Calculations on Ni2In-type Co2Ge with r2SCAN yield a DOS at E_F of 0.62 per eV per atom.
With r2SCAN, we obtain for Ca2MgBiN in P4/mmm a DOS at E_F of 0.013 per eV per atom.
With r²SCAN+rVV10, we obtain for Y2IrTe in R3m a DOS at E_F of 0.64 per eV per atom.
With r2SCAN, we obtain for MnPt6Ge in P4/mmm a DOS at E_F of 0.67 per eV per atom.
Calculations on Zr3Zn in Pm-3n with r2SCAN yield a DOS at E_F of 0.93 per eV per atom.
With r2SCAN, we obtain for Ba5Ga5Sb in P-6m2 a DOS at E_F of 0.23 per eV per atom.
With r2SCAN, we obtain for Mg4NiCu2 in R-3m a DOS at E_F of 0.40 per eV per atom.
With r2SCAN, we obtain for BiIrO4 in C2/c a DOS at E_F of 0.28 per eV per atom.
Calculations on SrPt2ZnGa in I-4m2 with r2SCAN yield a DOS at E_F of 0.40 per eV per atom.
With r2SCAN, we obtain for Ca2Pd4GaSb3 in P-4m2 a DOS at E_F of 0.48 per eV per atom.
With r2SCAN, we obtain for SrPd4Si2 in P42/mnm a DOS at E_F of 0.52 per eV per atom.
Calculations on Ca2Ni2Sn in C2/c with r2SCAN yield a DOS at E_F of 0.73 per eV per atom.